With r²SCAN, we obtain for Cu2MgSe2 (R-3m) a heat of formation of -0.61 eV atom⁻¹. With r²SCAN, we obtain for Cs2TlZn2F7 (I4/mmm) an in-plane electron effective mass m*ab of 0.59 m_0 and a me*[001] of 0.60 m_0. Calculations on Pd3RhO6 (Cmmm) with r²SCAN yield a worst-axis ρ0λ of 65.9 ×10⁻¹⁶ Ω m². With r2SCAN+U, we obtain for BaMo2O3(PO4)(P2O7) (Cc) a CBM effective mass of 11.00 m_0. With r²SCAN, we obtain for La2MgPd (P4/mmm) a mean atoms-in-molecules (AIM) basin volume for La of 26.9 Å3, a mean atoms-in-molecules (AIM) basin volume for Mg of 29.0 Å3 and a mean atoms-in-molecules (AIM) basin volume for Pd of 29.8 Å3. Calculations on TiTaMn2 (P4/mmm) with r²SCAN yield a magnetic polarization J of 0.13 T and a spin polarization P at the Fermi energy of -59 %. With r2SCAN+rVV10, we obtain for NbSeI3 (C2/c) a shear modulus of 8.3 GPa, a Young's modulus (Y) of 21.5 GPa, a Poisson's ratio of 0.30, a ρ of 5.43 g/cm^3, a bulk modulus B of 15.8 GPa and an elastic anisotropy (universal index) of 3.7. Calculations on Fe13O15 (P-1) with r2SCAN+U yield a heat of formation of -1.50 eV atom⁻¹. With r²SCAN, we obtain for La15FeGe9 (P6_3mc) a La 5d PDOS per atom integrated over occupied states of 2.0, a centroid of the occupied La 5d PDOS (EF = 0) of -1.81 eV, a La 4f PDOS per atom integrated over occupied states of 0.2, a centroid of the occupied La 4f PDOS (EF = 0) of -1.40 eV, a Fe 3d PDOS per atom integrated over occupied states of 7.0 and a centroid of the occupied Fe 3d PDOS (EF = 0) of -2.12 eV. Calculations on Cs2PbCo3F12 (P-1) with r2SCAN+U yield a heat of formation of -2.51 eV atom⁻¹. With r²SCAN, we obtain for BaLa5Sn3 (P63/mcm) a density of states at the Fermi level with spin-orbit coupling of 0.71 per eV per atom. Calculations on orthorhombic langbeinite-type K2Ca2(SO4)3 with r²SCAN yield a convex hull distance ΔE_hull of 6 meV atom⁻¹, a crystal binding energy relative to isolated atoms of 4.83 eV atom⁻¹ and a ρ of 2.71 g/cm^3. Measurements on it find a density of 2.68 g/cm³ (calcium langbeinite). Calculations on Co10GaB3 (Fm-3m) with r²SCAN yield a magnetic moment per atom of 0.91 Bohr magnetons per atom. Calculations on Sr4Ca4Co7FeO24 (Cm) with r2SCAN+U yield a Co 3d PDOS per atom integrated over occupied states of 6.8, a centroid of the occupied Co 3d PDOS (EF = 0) of -5.10 eV, a Fe 3d PDOS per atom integrated over occupied states of 5.6, a centroid of the occupied Fe 3d PDOS (EF = 0) of -5.81 eV, an O 2p PDOS per atom integrated over occupied states of 5.1 and a centroid of the occupied O 2p PDOS (EF = 0) of -2.66 eV. Calculations on Cs3Zr2P5S18 (Cc) with r2SCAN+rVV10 yield an electron effective mass along [010] of 1.6 m_0 and a conduction-band effective mass along a of 1.8 m_0. Calculations on CaAl2Si2-type BaMg2As2 with r2SCAN+rVV10 yield a Mg NQCC (absolute value) of 0.181 MHz, a maximum magnesium nuclear quadrupole resonance (NQR) frequency of 0.054 MHz, a zz component of the As electric-field-gradient tensor in its principal axis system of -0.46 ×10²¹ V/m², an EFG asymmetry (As) of 0.00, an As NQCC (absolute value) of 3.45 MHz and a maximum arsenic nuclear quadrupole resonance (NQR) frequency of 1.72 MHz.